Q: What does r2SCAN+rVV10//rev-vdW-DF2 give for the reaction 1/2 Al(CH3)3(g) + 1/2 [RhCl3]2(g) → Rh(s) + 1/2 AlCl3(g) + 3/2 CH3Cl(g) (remark: this method missed its lab check, putting depositions too far uphill)?
A: The electronic contribution to the reaction energy is -2.87 eV, the thermodynamic driving force as ΔG of reaction at 200 °C, each gas at 1 bar is -3.27 eV, the thermodynamic driving force as ΔG of reaction at 300 °C, each gas at 1 bar is -3.36 eV and the thermodynamic driving force as ΔG of reaction at 400 °C, each gas at 1 bar is -3.44 eV.

Task: estimate the optB88-vdW//rev-vdW-DF2 result for the reaction Ru(acac)3(g) + 3 CH3OH(g) → Ru(s) + 15/2 CH3CHO(g) + 3/2 CH2CO(g) (acac: acetylacetonate) (remark: this method missed its lab check, putting depositions too far uphill).
Answer: electronic contribution to the reaction energy 4.46 eV, thermodynamic driving force as ΔG of reaction at 200 °C, each gas at 1 bar -0.58 eV, thermodynamic driving force as ΔG of reaction at 300 °C, each gas at 1 bar -1.49 eV and thermodynamic driving force as ΔG of reaction at 400 °C, each gas at 1 bar -2.38 eV

Task: estimate the RPBE//rev-vdW-DF2 result for the reaction 3 RhCp(CO)2(g) + 8 SiH2I2(g) → Rh3Si4(s) + 3 CpH(g) + 4 SiI4(g) + 6 CO(g) + 13/2 H2(g) (remark: this method missed its lab check, putting depositions too far uphill).
Answer: electronic contribution to the reaction energy -0.26 eV, thermodynamic driving force as ΔG of reaction at 200 °C, each gas at 1 bar -4.93 eV, thermodynamic driving force as ΔG of reaction at 300 °C, each gas at 1 bar -5.83 eV and thermodynamic driving force as ΔG of reaction at 400 °C, each gas at 1 bar -6.73 eV

Task: estimate the rev-vdW-DF2 result for the reaction 38/3 CuAl2(s) + Cu(P(CH3)3)Cp(g) → 8/3 Al4C3(s) + 41/3 CuAl(s) + AlP(s) + 7 H2(g) (remark: this method missed its lab check, putting depositions too far uphill).
Answer: electronic contribution to the reaction energy -4.44 eV, thermodynamic driving force as ΔG of reaction at 200 °C, each gas at 1 bar -8.19 eV, thermodynamic driving force as ΔG of reaction at 300 °C, each gas at 1 bar -8.65 eV and thermodynamic driving force as ΔG of reaction at 400 °C, each gas at 1 bar -9.12 eV

Q: What does optB88-vdW//rev-vdW-DF2 give for the reaction Ir(acac)(CO)2(g) + N2H4(g) → Ir(s) + 1/2 C2H4(g) + 2 HCN(g) + 4 CO(g) + 7/2 H2(g) (acac: acetylacetonate) (remark: this method missed its lab check, putting depositions too far uphill)?
A: The electronic contribution to the reaction energy is 6.68 eV, the thermodynamic driving force as ΔG of reaction at 200 °C, each gas at 1 bar is 0.04 eV, the thermodynamic driving force as ΔG of reaction at 300 °C, each gas at 1 bar is -1.09 eV and the thermodynamic driving force as ΔG of reaction at 400 °C, each gas at 1 bar is -2.23 eV.

Q: What does optB88-vdW//rev-vdW-DF2 give for the reaction NbCl5(g) + 13/4 SiH4(g) → NbSi2(s) + 5/4 SiCl4(g) + 13/2 H2(g) (remark: this method missed its lab check, putting depositions too far uphill)?
A: The electronic contribution to the reaction energy is -1.82 eV, the thermodynamic driving force as ΔG of reaction at 200 °C, each gas at 1 bar is -3.55 eV, the thermodynamic driving force as ΔG of reaction at 300 °C, each gas at 1 bar is -3.86 eV and the thermodynamic driving force as ΔG of reaction at 400 °C, each gas at 1 bar is -4.20 eV.

Q: What does rev-vdW-DF2 give for the net reaction MoO2Cl2(gas) + 3 CH3CH2OH(gas) → Mo(solid) + 3 CH3CHO(gas) + 2 HCl(gas) + 2 H2O(gas) (remark: this method missed its lab check, putting depositions too far uphill)?
A: The electronic contribution to the reaction energy is 3.15 eV, the thermodynamic driving force as ΔG of reaction at 200 °C, each gas at 1 bar is 0.64 eV, the thermodynamic driving force as ΔG of reaction at 300 °C, each gas at 1 bar is 0.21 eV and the thermodynamic driving force as ΔG of reaction at 400 °C, each gas at 1 bar is -0.23 eV.

Task: estimate the RPBE//rev-vdW-DF2 result for the reaction TiBr4(g) + 3/2 NH3(g) → TiN(s) + 1/4 NHNH(g) + 4 HBr(g) (remark: this method missed its lab check, putting depositions too far uphill).
Answer: electronic contribution to the reaction energy 3.34 eV, thermodynamic driving force as ΔG of reaction at 200 °C, each gas at 1 bar 1.94 eV, thermodynamic driving force as ΔG of reaction at 300 °C, each gas at 1 bar 1.74 eV and thermodynamic driving force as ΔG of reaction at 400 °C, each gas at 1 bar 1.54 eV

Q: What does optB88-vdW//rev-vdW-DF2 give for the reaction Ru(acac)3(g) + Al(CH3)3(g) + 1/2 H2(g) → RuAl(s) + Hacac(g) + 1/2 CH3CHCHC(CH3)O(g) + 3/2 CH3CCC(CH3)O(g) + 3/2 HCHO(g) + 3/2 CH4(g) + 1/2 H2O(g) (Hacac: acetylacetone (enol), acac: acetylacetonate) (remark: this method missed its lab check, putting depositions too far uphill)?
A: The electronic contribution to the reaction energy is 2.74 eV, the thermodynamic driving force as ΔG of reaction at 200 °C, each gas at 1 bar is -0.58 eV, the thermodynamic driving force as ΔG of reaction at 300 °C, each gas at 1 bar is -1.23 eV and the thermodynamic driving force as ΔG of reaction at 400 °C, each gas at 1 bar is -1.87 eV.

Task: estimate the rev-vdW-DF2 result for the reaction 3 Al3Ti(s) + Ti(N(CH3)2)2Cl2(g) → 2 AlN(s) + 4 TiC(s) + 19/3 Al(s) + 1/3 [AlCl3]2(g) + 6 H2(g) (remark: this method missed its lab check, putting depositions too far uphill).
Answer: electronic contribution to the reaction energy -5.68 eV, thermodynamic driving force as ΔG of reaction at 200 °C, each gas at 1 bar -9.65 eV, thermodynamic driving force as ΔG of reaction at 300 °C, each gas at 1 bar -10.19 eV and thermodynamic driving force as ΔG of reaction at 400 °C, each gas at 1 bar -10.75 eV

Task: estimate the rev-vdW-DF2 result for the reaction 6 Al(CH3CH(CH2)CH3)3(g) + Ti(N(CH3)2)2Cl2(g) → TiAl2(s) + 2 Al(CH3CH(CH2)CH3)2(N(CH3)2)(g) + 2 Al(CH3CH(CH2)CH3)2Cl(g) + 5 CH3CH(CH3)CH3(g) + 5 CH3C(CH2)CH3(g) (remark: this method missed its lab check, putting depositions too far uphill).
Answer: electronic contribution to the reaction energy -0.77 eV, thermodynamic driving force as ΔG of reaction at 200 °C, each gas at 1 bar -5.97 eV, thermodynamic driving force as ΔG of reaction at 300 °C, each gas at 1 bar -7.00 eV and thermodynamic driving force as ΔG of reaction at 400 °C, each gas at 1 bar -8.00 eV

Q: What does optB88-vdW//rev-vdW-DF2 give for the reaction 15/4 Cu(s) + SiH4(g) → 1/4 Cu15Si4(s) + 2 H2(g) (remark: not checked against measurements)?
A: The electronic contribution to the reaction energy is -0.25 eV, the thermodynamic driving force as ΔG of reaction at 200 °C, each gas at 1 bar is -0.84 eV, the thermodynamic driving force as ΔG of reaction at 300 °C, each gas at 1 bar is -0.95 eV and the thermodynamic driving force as ΔG of reaction at 400 °C, each gas at 1 bar is -1.07 eV.

Task: estimate the r2SCAN+rVV10//rev-vdW-DF2 result for the reaction Ni(tmeda)Cl2(g) + 5/6 Si3H8(g) → NiSi2(s) + tmeda(g) + 1/2 SiCl4(g) + 10/3 H2(g) (tmeda: tetramethylethylenediamine) (remark: this method missed its lab check, putting depositions too far uphill).
Answer: electronic contribution to the reaction energy -1.84 eV, thermodynamic driving force as ΔG of reaction at 200 °C, each gas at 1 bar -3.65 eV, thermodynamic driving force as ΔG of reaction at 300 °C, each gas at 1 bar -3.97 eV and thermodynamic driving force as ΔG of reaction at 400 °C, each gas at 1 bar -4.30 eV

Q: What does RPBE//rev-vdW-DF2 give for the reaction Ru(CO)5(g) + 6 AlH3(N(CH3)3)(g) → RuAl6(s) + 6 N(CH3)3(g) + 5 CO(g) + 9 H2(g) (remark: this method missed its lab check, putting depositions too far uphill)?
A: The electronic contribution to the reaction energy is -0.28 eV, the thermodynamic driving force as ΔG of reaction at 200 °C, each gas at 1 bar is -8.60 eV, the thermodynamic driving force as ΔG of reaction at 300 °C, each gas at 1 bar is -10.20 eV and the thermodynamic driving force as ΔG of reaction at 400 °C, each gas at 1 bar is -11.80 eV.

Q: What does optB88-vdW//rev-vdW-DF2 give for the reaction Ni(iPr-dad)2(g) + 1/2 Si2H6(g) → NiSi(s) + 10/3 CH3CHCH2(g) + 2 CH3CN(g) + 2 HCN(g) + 7/2 H2(g) (iPr-dad: 1,4-diisopropyl-1,4-diazabutadiene) (remark: this method missed its lab check, putting depositions too far uphill)?
A: The electronic contribution to the reaction energy is 5.62 eV, the thermodynamic driving force as ΔG of reaction at 200 °C, each gas at 1 bar is -2.58 eV, the thermodynamic driving force as ΔG of reaction at 300 °C, each gas at 1 bar is -4.07 eV and the thermodynamic driving force as ΔG of reaction at 400 °C, each gas at 1 bar is -5.55 eV.

Task: estimate the r2SCAN+rVV10//rev-vdW-DF2 result for the reaction Mo(s) + MoO2I2(g) → MoI2(s) + MoO2(s) (remark: this method missed its lab check, putting depositions too far uphill).
Answer: electronic contribution to the reaction energy -3.13 eV, thermodynamic driving force as ΔG of reaction at 200 °C, each gas at 1 bar -1.92 eV, thermodynamic driving force as ΔG of reaction at 300 °C, each gas at 1 bar -1.68 eV and thermodynamic driving force as ΔG of reaction at 400 °C, each gas at 1 bar -1.45 eV

Task: estimate the optB88-vdW//rev-vdW-DF2 result for the reaction 3/2 Al(CH3CH(CH2)CH3)3(g) + CoCp2(g) → CoAl(s) + 1/2 AlCp(g) + 3/2 CpH(g) + 3/2 CH3CH(CH3)CH3(g) + 3 CH3C(CH2)CH3(g) (remark: this method missed its lab check, putting depositions too far uphill).
Answer: electronic contribution to the reaction energy -0.04 eV, thermodynamic driving force as ΔG of reaction at 200 °C, each gas at 1 bar -3.11 eV, thermodynamic driving force as ΔG of reaction at 300 °C, each gas at 1 bar -3.70 eV and thermodynamic driving force as ΔG of reaction at 400 °C, each gas at 1 bar -4.29 eV

Task: estimate the rev-vdW-DF2 result for the reaction 3 Ir(C2H4)2Cp(g) + 5 SiH3N(CH3)2(g) → Ir3Si5(s) + 3 CpH(g) + 17/2 C2H4(g) + 5 HCN(g) + 27/2 H2(g) (remark: this method missed its lab check, putting depositions too far uphill).
Answer: electronic contribution to the reaction energy 7.78 eV, thermodynamic driving force as ΔG of reaction at 200 °C, each gas at 1 bar -8.79 eV, thermodynamic driving force as ΔG of reaction at 300 °C, each gas at 1 bar -11.72 eV and thermodynamic driving force as ΔG of reaction at 400 °C, each gas at 1 bar -14.65 eV

Task: estimate the optB88-vdW//rev-vdW-DF2 result for the reaction 7/2 NiSi(s) + SiH3N(CH3)2(g) → 7/4 Ni2Si(s) + 1/4 Si3N4(s) + 2 SiC(s) + 9/2 H2(g) (remark: not checked against measurements).
Answer: electronic contribution to the reaction energy -1.69 eV, thermodynamic driving force as ΔG of reaction at 200 °C, each gas at 1 bar -3.96 eV, thermodynamic driving force as ΔG of reaction at 300 °C, each gas at 1 bar -4.29 eV and thermodynamic driving force as ΔG of reaction at 400 °C, each gas at 1 bar -4.62 eV

Task: estimate the RPBE//rev-vdW-DF2 result for the reaction TaBr5(g) + 7 SiH2Cl2(g) → TaSi2(s) + 5/2 SiHCl3(g) + 5/2 SiH2Br2(g) + 13/2 HCl(g) (remark: this method missed its lab check, putting depositions too far uphill).
Answer: electronic contribution to the reaction energy 3.52 eV, thermodynamic driving force as ΔG of reaction at 200 °C, each gas at 1 bar 1.46 eV, thermodynamic driving force as ΔG of reaction at 300 °C, each gas at 1 bar 1.07 eV and thermodynamic driving force as ΔG of reaction at 400 °C, each gas at 1 bar 0.66 eV

Q: What does r2SCAN+rVV10//rev-vdW-DF2 give for the reaction Co(iPr-amd)2(g) + 2 SiH2Cl2(g) → CoSi2(s) + 2 CH3CCH(g) + 4 CH3CN(g) + C2H4(g) + 5 H2(g) + 4 HCl(g) (iPr-amd: N,N'-diisopropylacetamidinate) (remark: this method missed its lab check, putting depositions too far uphill)?
A: The electronic contribution to the reaction energy is 13.69 eV, the thermodynamic driving force as ΔG of reaction at 200 °C, each gas at 1 bar is 2.79 eV, the thermodynamic driving force as ΔG of reaction at 300 °C, each gas at 1 bar is 0.89 eV and the thermodynamic driving force as ΔG of reaction at 400 °C, each gas at 1 bar is -1.02 eV.

Q: What does r2SCAN+rVV10//rev-vdW-DF2 give for the reaction Sc(Me-amd)3(g) + 3 Al(CH3)3(g) → Al3Sc(s) + 3 CH3CHNCH3(g) + 9/2 C2H4(g) + 3 HCN(g) + 6 H2(g) (Me-amd: N,N'-dimethylacetamidinate) (remark: this method missed its lab check, putting depositions too far uphill)?
A: The electronic contribution to the reaction energy is 14.14 eV, the thermodynamic driving force as ΔG of reaction at 200 °C, each gas at 1 bar is 5.38 eV, the thermodynamic driving force as ΔG of reaction at 300 °C, each gas at 1 bar is 3.86 eV and the thermodynamic driving force as ΔG of reaction at 400 °C, each gas at 1 bar is 2.34 eV.

Task: estimate the optB88-vdW//rev-vdW-DF2 result for the reaction 3 Al(C2H5)3(g) + IrF6(g) → IrAl(s) + 2 AlF3(g) + 9 C2H4(g) + 9/2 H2(g) (remark: this method missed its lab check, putting depositions too far uphill).
Answer: electronic contribution to the reaction energy -7.38 eV, thermodynamic driving force as ΔG of reaction at 200 °C, each gas at 1 bar -15.85 eV, thermodynamic driving force as ΔG of reaction at 300 °C, each gas at 1 bar -17.34 eV and thermodynamic driving force as ΔG of reaction at 400 °C, each gas at 1 bar -18.83 eV

Q: What does optB88-vdW//rev-vdW-DF2 give for the reaction MoOCl4(g) + 4 SiH3CH3(g) → MoSi2(s) + 2 SiCl2(g) + CO(g) + 15/2 H2(g) + 3 CH3(g) (remark: this method missed its lab check, putting depositions too far uphill)?
A: The electronic contribution to the reaction energy is 8.17 eV, the thermodynamic driving force as ΔG of reaction at 200 °C, each gas at 1 bar is 2.10 eV, the thermodynamic driving force as ΔG of reaction at 300 °C, each gas at 1 bar is 1.03 eV and the thermodynamic driving force as ΔG of reaction at 400 °C, each gas at 1 bar is -0.05 eV.